| Crystal | Space group | Case | Method | Remark | Result |
|---|---|---|---|---|---|
| Co$_2$PtNiSi$_4$ | Pm | uniaxially strained by +1.2% along [010] | SevenNet-l3i5 (machine-learned potential) | - | atomic volume 12.8 Å³/atom |
| Cd$_7$S$_3$Se$_2$Te$_2$ | Imm2 | -0.5% biaxial strain parallel to (010) | SevenNet-l3i5 (machine-learned potential) | - | atomic volume 29.7 Å³/atom |
| Pd$_3$In$_2$ | R$\bar{3}$m | - | PBEsol | - | calculated band gap 0.00 eV |
| AsMn$_2$SbO$_6$ | R3m | -3% biaxial strain parallel to (0001) | PBE | - | a-axis lattice constant 5.424 Å; length of lattice vector c 14.97 Å; ρ$_{calc}$ 5.260 g/cm3; average nearest-neighbor distance 1.909 Å; shortest As–neighbor distance in the first coordination shell 1.863 Å; d$_{max}$ from As to its first coordination shell 1.863 Å |
| Hf4SSe7 | Cm | - | MACE-MPA-0+D3(BJ) (machine-learned potential) | - | formation energy from the elements -1.42 eV atom⁻¹ |
| ScYAl$_2$O$_6$ | P4/mmm | - | PBEsol | - | conduction-band effective mass 0.67 m_e |
| Y$_{11}$Co$_4$In$_9$ | Cmmm | - | PBE | - | largest local magnetic moment (spin contribution) 0.020 Bohr magnetons |
| KScN2I2 | P4/mbm | - | PET-OMat-S (machine-learned potential) | - | G$_{VRH}$ 10.07 GPa; Hill-averaged Young's modulus 26.72 GPa |
| CoCu | P$\bar{3}$m1 | - | EAM (force field) | - | B$_0$ 144 GPa |
| HfWN$_2$ | P$\bar{6}$m2 | uniaxially strained by -1.5% along [1$\bar{1}$00] | PBE | - | calculated band gap 0.00 eV |
| Ni3Cu3Sn2 | Pm | - | PBEsol | doubtful: it includes the strain energy of another functional's geometry | formation energy from the elements -0.12 eV atom⁻¹ |
| SnCoO$_2$ | Pmmm | - | LDA (VWN) | doubtful | DOS within ~0.4 eV of E$_F$ 0.791 states/eV per atom |
| InI | - | atomically thin sheet, under an in-plane biaxial strain of -0.8% | PBEsol | - | harmonic average of the effective mass of holes over crystal directions 0.236 m_e; strain energy 0.999 meV/atom; mean normal membrane stress (tension positive) -0.232 N/m |
| CeHfN2 | P4/mmm | - | PET-OMat-S (machine-learned potential) | - | atomic volume 13.8 Å³/atom |
| MgSn$_5$O$_6$ | P4mm | +0.8% biaxial strain parallel to (001) | r2SCAN+D3(BJ) | - | ε$_⊥$ (normal to the (001) plane) -0.707 % |
| simple cubic As | - | - | optB88-vdW | - | D(E$_F$) 0.466 states/eV per atom; C$_{44}$ 25.56 GPa |